a free-standing (100) film of 6 cation layers cut from antipolar orthorhombic (Pbca) ZrO2, indexed on a 10.1 × 5.3 × 5.1 Å cell, with 3 H2O taken up on each face per 27 Å² cell | HSE06 on r2SCAN+rVV10 geometries (remark: this method missed its lab check; some molecules are loosely bound and turn easily; sensitive to the arrangement of H; the k-mesh can miss a band edge) | ionization energy from the bulk VBM averaged over both surfaces: 7.30 eV
freestanding polar orthorhombic (Pmn2_1) HfO$_2$ (101) slab with 4 cation layers, surfaces labeled by the direction of P in the as-cut film, nothing adsorbed, axes of the 3.4 × 5.1 × 3.8 Å cell | one-shot HSE06 on r2SCAN+rVV10 orbitals and geometries (remark: not checked against measurements; the film left that phase as it relaxed, and what it became depends on the search; the k-mesh can miss a band edge) | ionization energy at the positive polar face: 8.22 eV | E$_{vac}$ − E$_{VBM}$ at the negative polar surface: 8.22 eV | electron affinity (EA) on the face with positive polarisation charge: 2.81 eV | electron affinity E$_{vac}$ − E$_C$ on the side with negative bound polarization charge: 2.81 eV | computed VBM–CBM gap (counting any surface states): 5.41 eV